Relaxed structures from a DFT study of As on Al's site in Ga3AlP4 (P-43m)

They can include metastable forms and reference structures, such as a clean host or a free molecule. Learned potentials proposed many of the starting structures, and made any amorphous part.

A periodic cell (Al11AsGa36P48, charge -1, atomic moments summing to 0.4 μB), relaxed in r2SCAN:
96
Lattice="5.4595 10.9189 5.4595 5.4595 5.4595 -10.9189 -5.4595 10.9189 -5.4595" pbc="T T T"
P 1.365 15.007 -12.303
Ga 2.735 13.645 -10.933
Al 0.005 16.368 -10.932
Ga 2.732 19.106 -10.919
As 5.194 5.677 -10.615
P 4.103 9.547 -9.562
P 1.374 12.284 -9.564
P -1.36 15.012 -9.564
P 4.093 15.006 -9.556
P 1.366 17.737 -9.562
P 6.81 17.731 -9.563
P 4.095 20.469 -9.553
Ga 5.486 8.205 -8.183
Ga 2.737 10.911 -8.199
Ga 0.006 13.641 -8.199
Ga 5.465 13.64 -8.191
Ga 2.734 16.374 -8.191
Ga 0.002 19.098 -8.191
Ga 5.463 19.103 -8.189
Ga 2.726 21.826 -8.181
Ga 5.455 24.498 -8.162
P 4.108 6.807 -6.851
P 1.37 9.546 -6.835
P 6.829 9.577 -6.801
P -1.349 12.273 -6.841
P 4.095 12.276 -6.827
P 1.369 15.009 -6.831
P 6.835 14.996 -6.825
P 4.105 17.732 -6.826
P 1.366 20.457 -6.822
P 6.809 20.488 -6.828
P 4.09 23.166 -6.786
Ga 2.732 8.163 -5.478
Al 0.005 10.909 -5.467
Ga 2.734 13.643 -5.462
Ga 8.145 13.561 -5.454
Ga -2.657 13.68 -5.477
Al 0.029 16.392 -5.462
Al 5.472 16.361 -5.462
Ga 2.743 19.097 -5.455
Ga 8.189 19.113 -5.479
Ga 2.726 24.557 -5.458
Al 5.431 10.894 -5.445
Al 5.456 21.818 -5.442
P 1.363 6.82 -4.103
P 4.074 9.525 -4.096
P -1.364 9.552 -4.107
P 6.773 12.235 -4.079
P 1.366 12.278 -4.101
P -1.323 15.044 -4.096
P 4.098 15.006 -4.095
P 1.373 17.747 -4.096
P 6.844 17.723 -4.107
P 4.106 20.458 -4.094
P -3.945 12.424 -4.021
P 9.392 14.794 -3.955
Ga 2.734 5.456 -2.736
Ga -0.002 8.185 -2.739
Ga -2.702 10.921 -2.727
Ga 2.727 10.908 -2.732
Ga 0.005 13.642 -2.731
Ga 5.454 13.638 -2.718
Ga 8.171 16.329 -2.712
Ga -2.717 16.377 -2.727
Ga 2.735 16.376 -2.733
Ga 0.041 19.129 -2.703
Ga 5.471 19.087 -2.743
Ga 2.722 21.794 -2.714
P 1.379 4.091 -1.374
P -1.358 6.814 -1.372
P 4.099 6.818 -1.369
P 1.364 9.546 -1.369
P 4.09 12.268 -1.361
P 1.37 15.008 -1.369
P -1.35 17.735 -1.369
P 4.096 17.747 -1.37
P 1.346 20.509 -1.353
P -1.349 12.28 -1.349
P 6.787 15.005 -1.331
Al 0.008 5.447 -0.007
Ga 2.736 8.182 -0.001
Al 0.002 10.906 0.001
Al 5.461 10.906 0.003
Ga 2.727 13.637 0.002
Al 0.005 16.368 0.001
Al 5.437 16.383 0.002
Ga 2.707 19.135 -0.04
P 1.373 17.741 1.348
P 1.369 6.815 1.359
P 4.102 9.539 1.363
P 6.838 12.264 1.357
P 4.086 15.023 1.352
Ga 2.731 10.907 2.711
Ga 5.481 13.661 2.682
Ga 2.725 16.372 2.722
P 4.032 12.388 3.971

A periodic cell (Al11AsGa36P48, charge -1, atomic moments summing to 0.5 μB), relaxed in r2SCAN:
96
Lattice="5.4595 10.9189 5.4595 5.4595 5.4595 -10.9189 -5.4595 10.9189 -5.4595" pbc="T T T"
Ga -0.005 13.63 -13.597
P 1.373 15.031 -12.288
Ga 2.727 8.236 -10.903
Ga 2.729 13.66 -10.922
Al 0 16.383 -10.923
Ga 2.733 19.116 -10.927
P 1.366 12.287 -9.564
P -1.363 15.021 -9.555
P 4.097 15.02 -9.555
P 1.366 17.751 -9.559
P 4.096 20.481 -9.557
P 4.106 9.574 -9.539
Ga 0.003 8.19 -8.189
Ga 5.501 8.181 -8.212
Ga -2.655 10.938 -8.219
Ga 2.731 10.929 -8.187
Ga 0.004 13.648 -8.194
Ga 5.47 13.664 -8.179
Ga 2.737 16.387 -8.191
Ga 5.464 19.114 -8.193
Ga 2.73 21.836 -8.186
Ga 2.7 5.479 -8.114
P 4.108 6.85 -6.815
P 1.364 9.563 -6.822
P 6.824 9.571 -6.82
P -1.355 12.31 -6.812
P 4.099 12.29 -6.821
P 1.372 15.011 -6.839
P 6.842 15.024 -6.812
P 4.109 17.744 -6.823
P 1.365 20.477 -6.82
P 6.825 20.49 -6.838
P 4.092 23.177 -6.795
Ga 2.731 2.73 -5.457
Ga -2.679 8.171 -5.465
Ga 2.724 8.189 -5.456
Al -0.005 10.924 -5.46
Al 5.445 10.906 -5.452
Ga 2.733 13.651 -5.458
Al 0.008 16.365 -5.475
Ga 2.739 19.107 -5.463
Al 5.473 21.828 -5.468
Ga -2.753 13.641 -5.418
Ga 8.174 13.638 -5.417
Al 5.477 16.384 -5.449
P 1.355 6.828 -4.094
P -1.37 9.571 -4.088
P 4.08 9.551 -4.088
P -4.149 12.269 -4.149
P 1.361 12.291 -4.094
P 6.792 12.258 -4.085
P -1.36 15.032 -4.095
P 4.1 15.017 -4.094
P 1.376 17.718 -4.128
P 6.838 17.754 -4.083
P 4.127 20.471 -4.122
P 9.409 14.914 -3.903
Ga -2.771 10.963 -2.771
Ga 0.017 2.776 -2.733
Ga -2.729 5.472 -2.731
Ga 2.732 5.469 -2.73
Ga -0.004 8.201 -2.731
Ga 5.461 8.191 -2.727
Ga 2.728 10.928 -2.723
Ga 5.457 13.647 -2.72
Ga -0.007 13.657 -2.727
Ga -2.71 16.4 -2.71
Ga 2.733 16.377 -2.73
Ga 0.043 19.098 -2.747
P 1.556 20.372 -1.512
P 1.38 4.115 -1.355
P -1.361 6.835 -1.361
P 4.097 6.83 -1.361
P 1.364 9.56 -1.363
P -1.374 12.283 -1.375
P 4.096 12.285 -1.351
P 1.362 15.021 -1.363
P 4.125 17.718 -1.37
P 6.796 15.012 -1.332
P -1.345 17.775 -1.348
Al 0.005 5.471 0.005
Ga 2.739 8.204 0.009
Al -0.011 10.925 -0.012
Al 5.47 10.925 0.016
Ga 2.725 13.654 0.004
Al 0.009 16.393 0.009
Al 5.452 16.369 0.012
P 1.345 12.289 1.345
P 1.372 6.837 1.371
P 4.106 9.564 1.38
P 6.837 12.294 1.378
P 4.084 15.029 1.365
P 1.368 17.769 1.368
Ga 2.728 10.946 2.727
P 4.022 12.416 4.019
As 5.194 10.584 5.193

A periodic cell (Al5AsGa18P24, charge +2), relaxed in HSE06:
48
Lattice="-5.4595 -5.4595 5.4595 -5.4595 5.4595 5.4595 -5.4595 0 -10.9189" pbc="T T T"
Ga -8.206 0.065 -8.17
P -6.83 1.382 -6.808
Ga -8.168 -2.709 -5.505
Al -5.465 -0.001 -5.44
Ga -8.175 2.729 -5.401
P -9.562 -4.101 -4.106
P -6.837 -1.376 -4.093
P -9.551 1.357 -4.093
P -4.091 1.364 -4.081
Ga -10.959 -2.708 -2.708
Ga -8.183 -0.008 -2.722
Ga -2.756 -0.05 -2.749
Ga -10.86 2.731 -2.721
Ga -5.456 2.717 -2.718
P -9.546 -1.38 -1.373
P -4.121 -1.359 -1.364
P -12.269 1.382 -1.381
P -6.829 1.362 -1.362
P -9.556 4.107 -1.352
Ga -8.191 -2.747 -0.002
Al -10.902 0.001 -0.012
Al -5.481 0 0.012
Ga -8.19 2.72 -0.002
P -6.823 4.106 1.349
P -12.262 -1.36 1.363
P -6.836 -1.383 1.372
P -1.357 -1.342 1.354
P -9.551 1.361 1.359
P -4.113 1.382 1.379
Ga -5.421 -2.708 2.705
Ga -13.623 -0.047 2.747
Ga -8.198 -0.008 2.72
Ga -10.924 2.716 2.715
Ga -5.52 2.732 2.719
P -6.821 -4.099 4.101
P -9.543 -1.377 4.092
P -4.09 -1.355 4.086
P -12.288 1.365 4.081
P -6.828 1.356 4.091
Al -10.914 0 5.438
Ga -8.205 2.731 5.396
As -5.464 -5.447 5.458
Ga -8.213 -2.709 5.504
Al -5.46 0.014 5.459
P -6.83 -1.356 6.832
P -9.547 1.384 6.804
Ga -8.175 0.063 8.167
P -9.562 -1.342 9.563

A periodic cell (Al5AsGa18P24, charge +1, net moment 1 μB), relaxed in HSE06:
48
Lattice="-5.4595 -5.4595 5.4595 -5.4595 5.4595 5.4595 -5.4595 0 -10.9189" pbc="T T T"
P -6.822 1.368 -6.817
Ga -8.168 -2.709 -5.485
Al -5.458 0.001 -5.451
Ga -8.171 2.722 -5.424
P -9.51 -4.049 -4.052
P -6.827 -1.362 -4.092
P -9.55 1.358 -4.095
Ga -10.942 -2.709 -2.71
Ga -8.185 -0.001 -2.726
Ga -2.754 -0.025 -2.748
Ga -10.879 2.724 -2.717
Ga -5.457 2.725 -2.724
P -6.826 -4.086 -1.366
P -9.549 -1.364 -1.368
P -4.111 -1.361 -1.369
P -12.272 1.372 -1.369
P -6.827 1.366 -1.367
P -9.552 4.102 -1.355
Ga -8.19 -2.73 -0.002
Al -10.908 0.002 0
Al -5.473 0 -0.001
Ga -8.19 2.723 -0.001
P -9.555 -4.086 1.364
P -12.27 -1.361 1.367
P -6.832 -1.366 1.368
P -9.553 1.367 1.365
P -4.108 1.37 1.364
P -6.828 4.103 1.353
Ga -5.439 -2.711 2.71
Ga -13.628 -0.024 2.746
Ga -8.195 -0.001 2.724
Ga -2.743 0.039 2.74
Ga -10.923 2.725 2.721
Ga -5.499 2.723 2.713
P -6.873 -4.051 4.054
P -9.554 -1.361 4.089
P -4.092 -1.358 4.09
P -6.829 1.358 4.092
P -4.058 4.053 4.057
Al -10.922 0.003 5.448
Ga -8.209 2.722 5.419
As -5.462 -5.457 5.459
Ga -8.215 -2.708 5.484
Al -5.46 0.008 5.458
P -6.827 -1.359 6.825
P -9.557 1.369 6.814
P -6.861 4.056 6.857
Ga -8.177 0.037 8.177

A periodic cell (Al5AsGa18P24), relaxed in HSE06:
48
Lattice="-5.4595 -5.4595 5.4595 -5.4595 5.4595 5.4595 -5.4595 0 -10.9189" pbc="T T T"
P -9.487 3.991 -6.89
P -6.809 1.344 -6.832
Ga -8.17 -2.708 -5.463
Al -5.45 -0.001 -5.464
Ga -8.159 2.701 -5.448
P -6.815 -1.349 -4.092
P -9.553 1.361 -4.097
P -9.476 -4.009 -4.002
Ga -2.755 0 -2.752
Ga -10.928 -2.705 -2.705
Ga -5.464 -2.727 -2.731
Ga -13.639 0.005 -2.73
Ga -8.19 0.002 -2.731
Ga -10.9 2.714 -2.71
P -4.097 -1.366 -1.373
P -9.558 -1.338 -1.356
P -12.282 1.361 -1.353
P -6.825 1.367 -1.373
P -9.546 4.093 -1.359
P -6.82 -4.075 -1.346
Ga -8.195 -2.71 0
Al -10.919 0.008 0.018
Al -5.464 -0.003 -0.02
Ga -8.187 2.722 0.002
P -9.565 -4.078 1.346
P -4.101 1.353 1.343
P -12.285 -1.361 1.37
P -6.827 -1.346 1.359
P -9.555 1.371 1.373
P -6.831 4.098 1.362
Ga -10.92 -2.725 2.73
Ga -5.459 -2.712 2.711
Ga -8.192 0.002 2.731
Ga -2.737 0.011 2.723
Ga -5.475 2.708 2.702
Ga -13.629 0 2.754
P -6.922 -4.008 4.017
P -4.093 -1.362 4.09
P -9.573 -1.34 4.091
P -6.826 1.362 4.093
Ga -8.212 2.71 5.443
As -5.452 -5.451 5.45
Ga -8.223 -2.7 5.464
Al -10.932 0.009 5.466
Al -5.457 0.003 5.455
P -6.822 -1.361 6.819
P -9.564 1.353 6.831
P -6.869 4.022 6.868

A periodic cell (Al5AsGa18P24, charge -1, net moment 1 μB), relaxed in HSE06:
48
Lattice="-5.4595 -5.4595 5.4595 -5.4595 5.4595 5.4595 -5.4595 0 -10.9189" pbc="T T T"
P -6.804 1.348 -6.846
Ga -8.191 -2.66 -5.492
Al -5.436 0.019 -5.469
Ga -8.189 2.711 -5.489
As -10.356 4.904 -4.912
P -6.819 -1.321 -4.116
P -9.577 1.371 -4.109
P -9.482 -3.913 -4.002
Ga -10.961 -2.653 -2.717
Ga -5.474 -2.699 -2.738
Ga -8.207 0.015 -2.745
Ga -2.68 0.102 -2.693
Ga -10.956 2.707 -2.715
P -9.575 -1.317 -1.35
P -4.1 -1.323 -1.406
P -6.837 1.378 -1.376
P -9.573 4.105 -1.384
P -6.809 -4.071 -1.349
P -12.319 1.346 -1.341
Ga -8.197 -2.701 -0.011
Al -10.944 0.015 0.024
Al -5.47 0.005 -0.025
Ga -8.21 2.749 -0.016
P -6.835 -1.338 1.35
P -4.1 1.382 1.3
P -6.863 4.129 1.345
P -9.551 -4.065 1.355
P -12.315 -1.353 1.356
P -9.577 1.39 1.36
Ga -5.513 2.708 2.646
Ga -10.934 -2.711 2.712
Ga -13.653 0.043 2.735
Ga -8.212 0.01 2.711
Ga -2.759 0.039 2.699
Ga -5.55 -2.753 2.762
P -4.06 3.985 3.958
P -9.571 -1.347 4.079
P -4.119 -1.341 4.056
P -6.84 1.368 4.075
P -6.729 -4.165 4.18
Ga -8.15 -2.756 5.361
Al -5.47 0.003 5.446
Ga -8.251 2.721 5.405
Al -10.923 0.008 5.459
P -6.861 -1.341 6.795
P -9.597 1.391 6.819
P -6.933 4.004 6.861
Ga -8.22 0.029 8.156

A periodic cell (Al5AsGa18P24, charge -2), relaxed in HSE06:
48
Lattice="-5.4595 -5.4595 5.4595 -5.4595 5.4595 5.4595 -5.4595 0 -10.9189" pbc="T T T"
P -6.796 1.341 -6.856
Ga -8.18 -2.641 -5.476
Al -5.425 0.019 -5.489
Ga -8.191 2.715 -5.493
As -10.453 5.005 -5.012
P -6.79 -1.306 -4.114
P -9.567 1.374 -4.107
P -9.442 -3.836 -3.958
Ga -5.481 -2.705 -2.722
Ga -10.948 -2.636 -2.705
Ga -8.211 0 -2.75
Ga -2.673 0.112 -2.688
Ga -10.954 2.711 -2.722
P -6.835 -4.08 -1.353
P -4.085 -1.335 -1.407
P -6.834 1.379 -1.395
P -9.562 4.09 -1.384
P -9.574 -1.299 -1.323
P -12.316 1.348 -1.324
Ga -8.188 -2.695 -0.005
Al -10.952 0.017 0.045
Al -5.46 0.009 -0.049
Ga -8.203 2.739 -0.011
P -9.545 -4.077 1.345
P -6.819 -1.318 1.341
P -4.093 1.362 1.285
P -12.317 -1.366 1.366
P -9.577 1.389 1.375
P -6.864 4.12 1.359
Ga -5.499 2.684 2.638
Ga -10.917 -2.71 2.71
Ga -13.697 0.031 2.691
Ga -8.21 0.003 2.717
Ga -2.74 0.016 2.685
Ga -5.545 -2.745 2.752
P -4.049 3.933 3.947
P -9.585 -1.328 4.096
P -4.115 -1.338 4.056
P -6.84 1.36 4.079
P -6.744 -4.125 4.167
Ga -8.162 -2.746 5.362
Ga -8.264 2.692 5.426
Al -10.951 0.02 5.468
Al -5.464 -0.001 5.452
P -6.861 -1.34 6.796
P -9.609 1.359 6.836
P -6.943 3.952 6.869
Ga -8.221 0.006 8.185

A periodic cell (Al5AsGa18P24, charge +2), relaxed in DD-RSH-CAM:
48
Lattice="-5.4595 -5.4595 5.4595 -5.4595 5.4595 5.4595 -5.4595 0 -10.9189" pbc="T T T"
Ga -8.206 0.065 -8.169
P -6.828 1.379 -6.803
Ga -8.168 -2.71 -5.506
Al -5.466 -0.001 -5.438
Ga -8.175 2.73 -5.4
P -9.565 -4.105 -4.11
P -6.835 -1.374 -4.094
P -9.554 1.353 -4.096
P -4.094 1.362 -4.083
Ga -10.959 -2.709 -2.709
Ga -2.756 -0.051 -2.748
Ga -8.182 -0.007 -2.721
Ga -10.859 2.732 -2.721
Ga -5.456 2.718 -2.718
P -9.548 -1.379 -1.371
P -4.125 -1.354 -1.36
P -12.266 1.379 -1.38
P -6.826 1.359 -1.358
P -9.56 4.112 -1.348
Ga -8.191 -2.748 -0.002
Al -10.901 0.001 -0.015
Al -5.482 0 0.015
Ga -8.19 2.722 -0.002
P -6.819 4.111 1.345
P -12.258 -1.355 1.359
P -6.834 -1.381 1.371
P -1.354 -1.338 1.351
P -9.553 1.359 1.355
P -4.116 1.379 1.377
Ga -5.421 -2.709 2.706
Ga -13.623 -0.048 2.746
Ga -8.198 -0.007 2.719
Ga -10.923 2.717 2.715
Ga -5.521 2.732 2.72
P -6.817 -4.103 4.105
P -9.545 -1.374 4.093
P -4.093 -1.353 4.089
P -12.285 1.363 4.082
P -6.825 1.352 4.094
Al -10.913 0.001 5.436
Ga -8.204 2.732 5.395
As -5.464 -5.448 5.458
Ga -8.213 -2.71 5.505
Al -5.46 0.013 5.459
P -6.828 -1.354 6.829
P -9.549 1.381 6.8
Ga -8.175 0.063 8.167
P -9.565 -1.338 9.566

A periodic cell (Al5AsGa18P24, charge +1, net moment 1 μB), relaxed in DD-RSH-CAM:
48
Lattice="-5.4595 -5.4595 5.4595 -5.4595 5.4595 5.4595 -5.4595 0 -10.9189" pbc="T T T"
P -6.816 1.363 -6.812
Ga -8.168 -2.71 -5.486
Al -5.459 0.002 -5.45
Ga -8.171 2.721 -5.424
P -9.516 -4.055 -4.057
P -6.821 -1.357 -4.098
P -9.555 1.353 -4.1
P -4.101 1.368 -4.101
Ga -10.942 -2.709 -2.71
Ga -8.185 -0.002 -2.726
Ga -2.754 -0.026 -2.748
Ga -10.879 2.724 -2.717
Ga -5.457 2.725 -2.724
P -6.82 -4.092 -1.362
P -9.555 -1.358 -1.361
P -4.117 -1.355 -1.362
P -12.266 1.366 -1.364
P -6.821 1.361 -1.362
P -9.558 4.108 -1.349
Ga -8.19 -2.731 -0.002
Al -10.908 0.003 0
Al -5.474 0.001 -0.001
Ga -8.19 2.722 -0.001
P -6.822 4.108 1.347
P -12.264 -1.355 1.36
P -6.826 -1.361 1.362
P -9.559 1.362 1.36
P -4.113 1.364 1.359
Ga -5.439 -2.711 2.71
Ga -13.628 -0.025 2.746
Ga -8.195 -0.002 2.724
Ga -2.743 0.038 2.74
Ga -10.923 2.725 2.721
Ga -5.499 2.723 2.713
P -6.867 -4.056 4.059
P -9.561 -1.355 4.096
P -4.099 -1.353 4.097
P -6.823 1.353 4.097
P -4.064 4.059 4.064
Al -10.922 0.004 5.449
Ga -8.209 2.721 5.419
As -5.462 -5.456 5.46
Ga -8.215 -2.708 5.483
Al -5.46 0.01 5.458
P -6.822 -1.354 6.819
P -9.562 1.364 6.809
P -6.855 4.061 6.851
Ga -8.177 0.037 8.176

A periodic cell (Al5AsGa18P24), relaxed in DD-RSH-CAM:
48
Lattice="-5.4595 -5.4595 5.4595 -5.4595 5.4595 5.4595 -5.4595 0 -10.9189" pbc="T T T"
P -9.493 3.997 -6.883
P -6.803 1.338 -6.827
Ga -8.17 -2.708 -5.463
Al -5.45 0 -5.463
Ga -8.159 2.7 -5.448
P -6.809 -1.343 -4.098
P -9.558 1.356 -4.102
P -9.481 -4.015 -4.007
Ga -2.755 -0.001 -2.752
Ga -10.927 -2.705 -2.705
Ga -5.464 -2.727 -2.731
Ga -13.639 0.005 -2.73
Ga -8.19 0.001 -2.732
Ga -10.9 2.714 -2.71
P -4.103 -1.36 -1.366
P -6.819 1.361 -1.368
P -9.552 4.099 -1.352
P -6.815 -4.08 -1.341
P -9.564 -1.332 -1.349
P -12.276 1.356 -1.348
Ga -8.195 -2.71 -0.001
Al -10.919 0.009 0.019
Al -5.464 -0.002 -0.02
Ga -8.187 2.722 0.001
P -9.57 -4.084 1.341
P -4.107 1.348 1.338
P -12.279 -1.356 1.364
P -6.821 -1.341 1.353
P -9.561 1.365 1.368
P -6.825 4.104 1.356
Ga -10.92 -2.725 2.73
Ga -5.459 -2.712 2.711
Ga -8.192 0.002 2.73
Ga -2.737 0.01 2.722
Ga -5.475 2.708 2.702
Ga -13.629 -0.001 2.754
P -6.916 -4.014 4.022
P -4.1 -1.356 4.097
P -9.58 -1.334 4.098
P -6.821 1.356 4.098
Ga -8.212 2.709 5.443
As -5.452 -5.449 5.451
Ga -8.223 -2.7 5.464
Al -10.932 0.01 5.466
Al -5.458 0.004 5.455
P -6.816 -1.356 6.813
P -9.569 1.347 6.826
P -6.863 4.027 6.862

A periodic cell (Al5AsGa18P24, charge -1, net moment 1 μB), relaxed in DD-RSH-CAM:
48
Lattice="-5.4595 -5.4595 5.4595 -5.4595 5.4595 5.4595 -5.4595 0 -10.9189" pbc="T T T"
P -6.803 1.346 -6.842
Ga -8.192 -2.659 -5.497
Al -5.435 0.019 -5.468
Ga -8.19 2.714 -5.488
As -10.355 4.903 -4.911
P -6.817 -1.32 -4.12
P -9.58 1.367 -4.113
P -9.488 -3.915 -4.007
Ga -10.966 -2.651 -2.717
Ga -5.475 -2.7 -2.738
Ga -8.208 0.013 -2.746
Ga -2.674 0.108 -2.686
Ga -10.955 2.709 -2.717
P -4.103 -1.317 -1.407
P -6.834 1.376 -1.376
P -9.576 4.108 -1.381
P -6.809 -4.076 -1.348
P -9.578 -1.315 -1.348
P -12.314 1.344 -1.339
Ga -8.196 -2.701 -0.01
Al -10.942 0.015 0.025
Al -5.47 0.006 -0.026
Ga -8.21 2.749 -0.016
P -6.829 -1.336 1.348
P -4.103 1.383 1.294
P -6.864 4.136 1.343
P -9.551 -4.071 1.354
P -12.311 -1.351 1.355
P -9.579 1.387 1.359
Ga -5.518 2.708 2.643
Ga -10.932 -2.711 2.713
Ga -13.656 0.041 2.733
Ga -8.211 0.008 2.712
Ga -2.76 0.043 2.696
Ga -5.554 -2.758 2.767
P -4.067 3.99 3.961
P -9.571 -1.345 4.085
P -4.122 -1.338 4.053
P -6.837 1.364 4.079
P -6.709 -4.183 4.2
Ga -8.144 -2.761 5.357
Al -5.47 0 5.446
Ga -8.254 2.722 5.4
Al -10.923 0.009 5.459
P -6.864 -1.338 6.791
P -9.601 1.392 6.817
P -6.931 4.009 6.855
Ga -8.221 0.033 8.156

A periodic cell (Al5AsGa18P24, charge -2), relaxed in DD-RSH-CAM with forces of up to 0.11 eV/Å left:
48
Lattice="-5.4595 -5.4595 5.4595 -5.4595 5.4595 5.4595 -5.4595 0 -10.9189" pbc="T T T"
P -6.796 1.34 -6.851
Ga -8.18 -2.639 -5.481
Al -5.424 0.021 -5.487
Ga -8.192 2.718 -5.492
As -10.453 5.007 -5.012
P -6.787 -1.304 -4.118
P -9.57 1.37 -4.111
P -9.448 -3.837 -3.963
Ga -8.212 -0.003 -2.751
Ga -5.484 -2.706 -2.721
Ga -10.953 -2.632 -2.704
Ga -2.667 0.117 -2.68
Ga -10.952 2.714 -2.724
P -6.837 -4.087 -1.353
P -4.088 -1.329 -1.408
P -6.831 1.376 -1.395
P -9.565 4.093 -1.38
P -9.577 -1.297 -1.32
P -12.311 1.348 -1.324
Al -5.46 0.009 -0.05
Ga -8.187 -2.695 -0.004
Al -10.951 0.018 0.045
Ga -8.202 2.737 -0.011
P -9.542 -4.082 1.345
P -6.813 -1.318 1.341
P -4.095 1.362 1.28
P -12.312 -1.364 1.365
P -9.579 1.386 1.374
P -6.866 4.127 1.356
Ga -5.504 2.683 2.634
Ga -10.913 -2.71 2.711
Ga -13.7 0.029 2.689
Ga -8.209 0.002 2.718
Ga -2.741 0.02 2.683
Ga -5.548 -2.751 2.757
P -4.057 3.937 3.947
P -9.584 -1.327 4.102
P -4.119 -1.335 4.053
P -6.837 1.357 4.082
P -6.723 -4.145 4.188
Ga -8.156 -2.752 5.358
Ga -8.268 2.692 5.422
Al -10.952 0.02 5.467
Al -5.464 -0.003 5.452
P -6.864 -1.336 6.792
P -9.613 1.358 6.834
P -6.943 3.957 6.862
Ga -8.222 0.009 8.185

A periodic cell (Al5AsGa18P24, charge -1, atomic moments summing to 0.5 μB), relaxed in r2SCAN:
48
Lattice="-5.4595 -5.4595 5.4595 -5.4595 5.4595 5.4595 -5.4595 0 -10.9189" pbc="T T T"
P -9.547 -1.368 -6.828
P -6.83 1.316 -6.831
As -10.4 -4.939 -5.974
Al -5.455 -0.002 -5.457
Ga -8.181 -2.718 -5.44
Ga -8.189 2.65 -5.439
P -6.814 -1.34 -4.078
P -9.581 1.345 -4.063
P -4.11 1.367 -4.089
P -9.485 -3.999 -3.953
Ga -11.001 2.747 -2.76
Ga -10.96 -2.717 -2.683
Ga -5.476 -2.724 -2.711
Ga -8.207 -0.008 -2.713
Ga -2.775 -0.033 -2.716
Ga -5.479 2.733 -2.721
P -6.839 1.368 -1.359
P -9.583 4.065 -1.356
P -6.836 -4.095 -1.332
P -9.576 -1.353 -1.33
P -4.103 -1.4 -1.33
P -12.301 1.351 -1.35
Ga -8.201 -2.716 0.02
Al -10.943 0.009 0.022
Al -5.464 0.001 -0.014
Ga -8.206 2.729 0.014
P -12.308 -1.379 1.367
P -6.833 -1.334 1.353
P -4.096 1.318 1.375
P -9.574 1.367 1.385
P -6.837 4.08 1.391
Ga -5.476 -2.716 2.724
Ga -2.677 -0.092 2.675
Ga -8.209 -0.008 2.742
Ga -5.488 2.651 2.727
Ga -13.655 -0.033 2.774
P -6.963 -3.996 4.022
P -4.005 3.918 4
P -9.592 -1.352 4.11
P -6.86 1.342 4.121
Al -5.449 -0.012 5.448
Ga -8.245 -2.721 5.496
Al -10.939 0.006 5.492
Ga -8.157 2.743 5.543
P -6.737 4.14 6.738
P -6.812 -1.379 6.805
P -9.565 1.352 6.843
Ga -8.186 -0.032 8.186
